First-principles data

bare Mo(110) slab, reaction [C6H5O]* + MoCl5 → Cl* + [C6H5O]MoCl4* at a full inhibitor layer of phenol (bound by phenol → C6H5O* + ½ H2; 2.6 per nm²), 1.54 nm² supercell; r2SCAN+rVV10 (remark: not checked against measurements); ΔE‡ relative to the separated reactants -0.94 eV; adsorbed-product state energy with respect to the isolated reactants -0.97 eV
2H-tungsten disulfide, titanium replacing tungsten, dopant-favourable growth limit, (Δμ_Ti, Δμ_W) = (-3.15, -1.33) eV with respect to the elements; r2SCAN+rVV10 with HSE06 band edges (remark: the defect may not keep this charge in a larger cell; not checked against measurements); formation energy in the +1 charge state with the Fermi level at the valence band maximum 1.64 eV
BCl3 adsorbate on the (101) surface of α-cristobalite SiO2 bearing 2.4 Me3SiO– and 2.4 OH groups per nm², 0.61 intact molecules per nm²; HSE06-D3//r2SCAN+rVV10 (remark: not checked against measurements; distant slab atoms move, so it may depend on the cell's size; one of several forms of this termination; at best metastable, as a reacted form is lower in r2SCAN+rVV10); Ead (negative values indicate attraction to the surface) -0.59 eV
polar Pca2₁ phase of HfO2 with 6.25 cat.% Be and compensating vacancies on 3.12% of O sites, zero stress, single Hf30Be2O62 SQS cell, homogeneous polarization switching with polar and spacer layers interchanged; PBEsol (remark: the same calculation in r2SCAN+rVV10 missed its lab check; another path to the same state is lower; real films switch at far lower fields); ideal coercive field from the steepest point of the switching energy profile, forward 18.4 MV/cm; intrinsic coercive field from max. dE/dP along the path, backward switching 14.0 MV/cm
SiH4 adsorbed on fluorinated anatase TiO2(001), with 4.7 terminal F per nm², 0.78 intact molecules per nm²; r2SCAN+rVV10 (remark: the real surface's reconstruction is left out); adsorption-induced deformation energy of the surface 0.00 eV; energy cost of distorting the adsorbate from its free geometry to its adsorbed geometry 0.00 eV; adsorbate-slab interaction energy, excluding deformation energies -0.24 eV; non-local van der Waals contribution to the adsorption energy -0.14 eV; ΔE_ZPE on adsorption 0.04 eV; top harmonic vibrational wavenumber of the adsorbate 2256 cm⁻¹
reaction La(SH)(g) → La(g) + SH(g); r2SCAN-D4//ωB97X-D3(BJ) (remark: not checked against measurements; an atom's spin-orbit lowering may be too small); bond dissociation energy at 0 K 3.78 eV
diamond cubic silicon (space group #227), manganese interstitial, charge +2, spin 5/2, about Td symmetry, nucleus: Si with 4 Si at 2.36 to 2.43 Å and 1 Mn at 2.77 Å, 2.77 Å from the atom with the most spin, mean of 6 alike; PBEsol on HSE06 geometries (remark: the isotropic part lacks core polarization); ²⁹Si isotropic hyperfine coupling constant -2.41 MHz; axial spin-dipolar term b of the ²⁹Si A-tensor (A∥ = a_iso + 2b) -1.26 MHz
heavily doped GaAs (F-43m) with 1.56% substitution of As by S ([S] = 3.4×10²⁰ cm⁻³), without spin-orbit coupling, periodic arrangement of neutral dopant atoms, undoped bulk r2SCAN cell dimensions; TASK on r2SCAN geometries (remark: not checked against measurements; the Fermi level is uncertain; the sampled k-points may miss some valleys); Fermi level position with respect to the conduction band edge (EF − Ec) 0.601 eV
TaTiN2 (space group #141), cobalt replacing titanium, ordered alloy; RPBE on r2SCAN geometries (remark: not checked against measurements); solution energy of Co relative to bulk Co and bulk Ti 3.48 eV
gas-phase DEA reaction RuBr4 + e⁻ → RuBr3⁻ + Br; PBE0-D3(BJ)//ωB97X-D3(BJ) (remark: not checked against measurements); Eth (thermochemical, 0 K) -1.60 eV
amorphous hydrogenated silicon with 10 at.% hydrogen content (simulated as H12Si108), reaction Si-H + H2O → Si-OH + H2 of one molecule with one Si-H bond, at one 1.5 Å bond picked for a low transition state, with the attacked Si bonded to H at 1.50, Si at 2.32, Si at 2.37 and Si at 2.38 Å, and the leaving H to 1 Si, in the product; r2SCAN+rVV10 (remark: a learned potential made the glass); interatomic distance from the attacked Si center to the O of the reacting molecule 1.67 Å
rhombohedral InGaZnO4 (R3m) with Zr substituting for 11.1% of the In (1.4×10²¹ dopants per cm³), non-SOC calculation, crystal with distinct Ga and Zn layers, ordered array of charge-neutral dopants, undoped lattice constants from r2SCAN; HSE06 on r2SCAN geometries (remark: not checked against measurements); M_rms·V_cell for dopant scattering of electrons (q = 0.73 Å⁻¹, states 1.51 eV from Ec) 41 eV Å³